Computed values

crystal, symmetry, system, functional, remark, formation enthalpy [eV]
Al1 Mg3 Zn8, Cm, "neutral Al-on-Zn antisite (site 2 of 4), 36 atoms per supercell, pure elements as reference", r2SCAN+D3(BJ), -, 0.32
Cu1 In2 Pt9, P4/mmm, "neutral C at an interstitial site, 24 atoms per supercell, pure elements as reference", PBEsol, -, 1.34
Cd4 Mg2 S3 Se3, P3m1, "neutral vacancy on the Se sublattice (next to 3 Cd and 1 Mg), 48 atoms per supercell, pure elements as reference", PET-OMAD-S (machine-learned potential), -, 2.75
CoIn6, P4/mmm, "neutral In vacancy (site 3 of 3), 28-atom cell, In-rich", LDA, doubtful: it includes the strain energy of another functional's geometry, 0.49
Co4 Hf1 Zr3, Pmmm, "neutral Co-on-Zr antisite (site 1 of 2), 32 atoms per supercell, pure elements as reference", PET-OMat-S (machine-learned potential), -, 0.72
K2 Te2 Zn1, C2/c, "neutral Te-on-Zn antisite, 30 atoms per supercell, pure elements as reference", HSE06, doubtful: it includes the strain energy of another functional's geometry, 2.43
F5 In1 Zn1, C2/c, "neutral vacancy on the In sublattice, 28 atoms per supercell, pure elements as reference", r2SCAN+D3(BJ), -, 13.01
CdHg3Zn2Te6, Pm, "neutral Zn vacancy (site 1 of 2), 24-atom cell, from the pure elements", HSE06, doubtful: it includes the strain energy of another functional's geometry, 2.96
Al5 As2 P1 Sb2, R3m, "neutral vacancy on the Al sublattice (site 4 of 5), 70 atoms per supercell, pure elements as reference", r2SCAN, doubtful, 3.85
C5 Hf6, R-3m, "neutral vacancy on the C sublattice (3-fold site), 33-atom host supercell, C-rich regime", PBEsol, -, 2.53
Al3 Co2 Ni1, P4/mmm, "neutral vacancy on the Al sublattice (next to 4 Co and 4 Ni), 24 atoms per supercell, pure elements as reference", mBEEF, doubtful: it includes the strain energy of another functional's geometry, 3.03
Au2 In1 Pd1, P4/mmm, "neutral vacancy on the Pd sublattice, 32 atoms per supercell, pure elements as reference", HSE06, doubtful: it includes the strain energy of another functional's geometry, 1.17